DFT results

With vdW-DF-cx, we obtain for the (100) surface plane of tetragonal Ir1 La1 Rh1 Sb2 (space group P4/nmm) (4.6 Å thick layer) a density of states within about 0.2 eV of the Fermi level of 0.351 states/eV per atom. Calculations on neutral antisite As on the Hg sublattice in tetragonal As2 Hg1 Sn1 (space group I-42d) (32-atom supercell, referenced to the pure elements) with LDA (remark: doubtful: it includes the strain energy of another functional's geometry) yield a formation energy of 1.28 eV.